Simulation summary

[scalar-relativistic CCSD(T)] an isolated pair of neutral Ar and Rh atoms, lowest electronic state found, relative to the separate atoms (remark: not checked against measurements; less sure, as one determinant describes the pair poorly): two-body interaction energy at 2.4 Å separation = 0.171 eV
[scalar-relativistic Hartree-Fock] an isolated pair of neutral Cs and Au atoms, lowest electronic state found, relative to the separate atoms (remark: not checked against measurements): two-body interaction energy at 0.9 Å separation = 579.9 eV, two-body interaction energy at 1 Å separation = 366.9 eV, two-body interaction energy at 1.1 Å separation = 233.6 eV, two-body interaction energy at 1.2 Å separation = 150.6 eV, two-body interaction energy at 1.3 Å separation = 98.35 eV, two-body interaction energy at 1.4 Å separation = 65.01 eV
[scalar-relativistic Hartree-Fock] two-atom system of uncharged Sr and Sn in free space, lowest state found, referenced to the free atoms (remark: not checked against measurements): two-body interaction energy at 0.3 Å separation = 11172.6 eV, two-body interaction energy at 0.35 Å separation = 7667.1 eV, two-body interaction energy at 0.4 Å separation = 5335.8 eV, two-body interaction energy at 0.45 Å separation = 3781.0 eV, two-body interaction energy at 0.5 Å separation = 2771.9 eV, two-body interaction energy at 0.6 Å separation = 1603.7 eV
[scalar-relativistic MP2] two-atom system of uncharged O and Hg in free space, lowest state found, referenced to the free atoms (remark: not checked against measurements): two-body interaction energy at 1.1 Å separation = 40.75 eV, two-body interaction energy at 1.2 Å separation = 23.78 eV, two-body interaction energy at 1.3 Å separation = 13.31 eV, two-body interaction energy at 1.4 Å separation = 6.965 eV, two-body interaction energy at 1.5 Å separation = 3.240 eV, two-body interaction energy at 1.6 Å separation = 1.158 eV